Calculated properties

Within r²SCAN, V3O7 (I4/mmm) is found to have an enthalpy of formation of -2.5 eV atom⁻¹. Experiment gives V3O7 (C2/c) a formation enthalpy of -2.4127 eV/atom (298 K).

Within r²SCAN+rVV10, barium triselenide (P-42<sub>1</sub>m) is found to have an enthalpy of formation of -1.3 eV atom⁻¹.

SrLaTi<sub>2</sub>O<sub>5</sub>N (Pc) was studied in HSEsol, where its enthalpy of formation equals -3.2 eV atom⁻¹.

TiNb<sub>3</sub>Zn (I4mm) was studied in r²SCAN, where its enthalpy of formation equals -0.1 eV atom⁻¹.

Within HSE06+D3, ruthenium tetraoxide (P-43n) is found to have an enthalpy of formation of -0.4 eV atom⁻¹. In the lab, RuO4 (phase not stated) shows a formation enthalpy of -239.3 kJ/mol.

Pd<sub>3</sub>Se<sub>2</sub> (R32) was studied in r²SCAN, where its enthalpy of formation equals -0.3 eV atom⁻¹.

GeW<sub>2</sub>O<sub>6</sub> (Pbcn) was studied in r²SCAN+U, where its enthalpy of formation equals -1.9 eV atom⁻¹.

MgMnTi<sub>3</sub>O<sub>8</sub> (R3m) was studied in r²SCAN+U, where its enthalpy of formation equals -3.0 eV atom⁻¹.

CaCo2O4 (P2/m) was studied in r²SCAN, where its enthalpy of formation equals -1.9 eV atom⁻¹.

Sc<sub>3</sub>VO<sub>6</sub> (R-3) was studied in r²SCAN+U, where its enthalpy of formation equals -3.6 eV atom⁻¹.

Mg<sub>2</sub>Fe<sub>3</sub>GeSi<sub>2</sub>N<sub>8</sub> (P1) was studied in r²SCAN, where its enthalpy of formation equals -0.7 eV atom⁻¹.

Within r²SCAN+rVV10, CdZn(CN2)2 (I212121) is found to have an enthalpy of formation of -0.1 eV atom⁻¹.

Within r²SCAN, ordered W<sub>0.75</sub>Mo<sub>0.25</sub> (Pm-3n) is found to have an enthalpy of formation of 0.1 eV atom⁻¹.

K<sub>3</sub>WN<sub>3</sub> (C2/m) was studied in r²SCAN, where its enthalpy of formation equals -0.5 eV atom⁻¹.

Within r²SCAN, MgGa6SiO12 (R-3) is found to have an enthalpy of formation of -2.2 eV atom⁻¹.

Within r²SCAN+rVV10, Ca<sub>2</sub>YS<sub>3</sub> (P-3m1) is found to have an enthalpy of formation of -2.4 eV atom⁻¹.